Calculated properties

Calculations on a surface Ti atom (bonded to 5 N, and to O of the adsorbate; 0.1 Å above the adsorbate-free surface's top heavy atom; one of 2 alike) beside intact adsorbed MoO2Cl2 on clean TiN(100) surface (0.86 nm⁻² coverage) with PBEsol ΔSCF on r²SCAN+rVV10 geometries (remark: its lab check passed, but had no case like this; its calibration, in a metal, may not carry over) yield a binding energy of the Ti 2p3/2 photoemission line (zero at the Fermi level, calibrated using one measured line) of 455.11 eV.
With RPBE ΔSCF on r²SCAN+rVV10 geometries, we obtain for a surface Ti atom (bonded to 6 Si, and to 2 O of the adsorbate; 0.1 Å above the adsorbate-free surface's top heavy atom) beside intact adsorbed RuO4 on clean C54 TiSi2(001) surface (0.64 nm⁻² coverage) (remark: its lab check passed, but had no case like this; the thin slab distorts; the surface is metastable, as it has a lower form; partly dissociated, with a bond stretched by over 18%; its calibration, in a metal, may not carry over; at best metastable, as a reacted form is lower; a bond of the surface opens) a binding energy of the Ti 2p3/2 photoemission line (zero at the Fermi level, calibrated using one measured line) of 454.34 eV.